Computed values

At the PBE level, ZnK₄AsP (R3m) shows a computed E_gap of 0.93 eV.

At the PBE0@PBE level, GaInPAs (P3m1) (+1% biaxial strain parallel to (11-20)) shows a computed E_gap of 1.60 eV.

At the r²SCAN level, a sheet of FeMnP₂Te₆ shows a computed E_gap of 0.21 eV.

At the r²SCAN+D3(BJ) level, B₂NAs (Amm2) shows a computed E_gap of 0.00 eV.